DFT results

1. BeAl2SiAs4 (space group Pc): DFT-r2SCAN high-frequency dielectric constant ε$_{∞}$ (r2SCAN) 8.92
2. Sr$_{4}$NiPd$_{3}$B$_{4}$N$_{4}$ (space group Pm, monoclinic): DFT-r2SCAN V/N 16.2 Å³ per atom
3. Cs8W3TeO16 (space group Pm), (11-1) surface: DFT-r2SCAN E$_{surf}$ 0.24 J/m2
4. AgMg$_{2}$InS$_{4}$ (11-2) surface (space group Cm, monoclinic): DFT-r2SCAN E$_{surf}$ 0.54 J/m2
5. ordered In$_{0.5}$Ga$_{0.5}$S (space group P2$_{1}$/m, monoclinic): DFT-r2SCAN calculated density 4.14 g/cm3, energy relative to the most stable decomposition products 21 meV per atom, energy of cohesion 3.51 eV per atom
6. ThTi2O6 (space group C2/m): DFT-r2SCAN formation enthalpy -3.62 eV per atom [experimental value: formation enthalpy = -3095 kJ/mol (monoclinic (thorutite), 298 K)]
7. OsInGa$_{2}$ (221) surface (space group P4$_{2}$/mnm, tetragonal): r2SCAN+rVV10 E$_{surf}$ 1.55 J/m2
8. Ba$_{23}$HgSb$_{8}$(BO$_{3}$)$_{8}$ (10-13) surface (space group P3m1, trigonal): DFT-r2SCAN (remark: may be polar) E$_{surf}$ 0.65 J/m2
9. Sc$_{4}$Hf$_{5}$Ge$_{8}$Se$_{24}$ (space group Cm, monoclinic): r2SCAN+D4 V/N 24.9 Å³ per atom
10. NaAgTa$_{2}$O$_{6}$ (space group C2/m, monoclinic): DFT-r2SCAN V/N 14.3 Å³ per atom
11. La$_{6}$PdGa$_{2}$ (space group P-62m, hexagonal): DFT-r2SCAN formation enthalpy -0.50 eV per atom
12. InVO$_{4}$-III: DFT-HSE06 formation enthalpy -2.13 eV per atom
13. RhCdSn (space group P4/nmm): DFT-r2SCAN rigidity modulus 30 GPa, Young's modulus (Y) 80 GPa
14. Ni7PtSi8 (space group P-1): DFT-r2SCAN calculated density 6.99 g/cm3, energy relative to the most stable decomposition products 6 meV per atom, energy of cohesion 5.22 eV per atom, Fermi-level density of states 0.27 per eV per atom
15. CoNb2S6 (space group P-3m1): r2SCAN+rVV10 (remark: the magnetic order is undecided) net spin moment 0.00 μB/atom
16. Zr$_{13}$Te$_{18}$ (space group P-31m, trigonal): r2SCAN+D3 formation enthalpy -0.97 eV per atom
17. MnScHf$_{3}$N$_{5}$ (space group Cm, monoclinic): DFT-r2SCAN V/N 11.4 Å³ per atom
18. Ti$_{2}$TaC$_{2}$As$_{2}$ (space group P-3m1, trigonal): DFT-r2SCAN incompressibility 186 GPa
19. Be6BN4 (space group R3m), (01-12) surface: DFT-r2SCAN (remark: may be polar) E$_{surf}$ 1.55 J/m2
20. ordered RbIrPtGe$_{0.75}$Si$_{0.25}$As (space group P4mm, tetragonal): DFT-r2SCAN V/N 23.2 Å³ per atom
21. Y$_{5}$Si$_{4}$ (space group P2$_{1}$/c, monoclinic): DFT-r2SCAN calculated density 4.37 g/cm3, energy relative to the most stable decomposition products 11 meV per atom, energy of cohesion 5.20 eV per atom, Fermi-level density of states 0.44 per eV per atom [experimental value: Y5Si4 (phase not stated): density = 4.51 g/cm³ (X-ray)]
22. ordered K$_{0.125}$Na$_{0.875}$PtAsS$_{2}$ (space group P1, triclinic): r2SCAN+rVV10 net spin moment 0.00 μB/atom
23. BaLa$_{2}$PdPt$_{2}$ (space group Cmcm, orthorhombic): r2SCAN+rVV10 calculated bandgap 0.00 eV
24. CaY$_{2}$HfSe$_{6}$ (space group C2/m, monoclinic): r2SCAN+rVV10 calculated smallest direct gap 2.36 eV
25. BaCu (space group Cmcm): a learned potential, on a structure that the potential relaxed and DFT didn't equilibrium volume V$_{0}$ from ML force field relaxation only (no DFT relaxation) 31.90 Å³ per atom, MLFF formation energy E$_{form}$ of the MLFF-optimised structure without DFT re-optimisation -0.010 eV per atom, MLIP energy above competing phases (MLIP-relaxed structure, no DFT relaxation) 34 meV per atom
26. AlIrO3 (space group P63/mmc), (0001) surface: DFT-r2SCAN E$_{surf}$ 2.00 J/m2
27. Na14LiCuSi16O16N16 (space group P1), no spin: DFT-r2SCAN formation enthalpy -1.87 eV per atom
28. Ag2MgSn2Cl8 (space group P-1): r2SCAN+rVV10 rigidity modulus 9 GPa, Young's modulus (Y) 25 GPa
29. NaPtAsS$_{2}$ (space group P2$_{1}$, monoclinic): rev-vdW-DF2 energy relative to the most stable decomposition products 13 meV per atom
30. NdPmF$_{6}$ (space group P321, trigonal): DFT-r2SCAN (remark: 4f moments left out) net spin moment 0.00 μB/atom
31. BPO$_{4}$NH$_{3}$ (space group P1, triclinic): r2SCAN+D4 formation enthalpy -1.69 eV per atom
32. ilmenite-type MgTiO$_{3}$: a fit to the RPA's screening (on r2SCAN's bands) range-separation parameter μ 1.44 Å⁻¹